First-principles data

r2SCAN+rVV10 gives 4H-SiC(0001):H (1 ML H on the top Si layer) after substitution of 1.0 H nm⁻² by Cl (periodic surface cell, 0.98 nm² in area) (remark: from a provisional projection; on the hexagonally stacked one of this polytype's two terraces) a mean ICOHP per Cl–Si bond, added Cl with 1 Si neighbours of -7.30 eV and a mean Cl-Si bond order (ICOBI) for added Cl bonded to 1 Si of 0.85.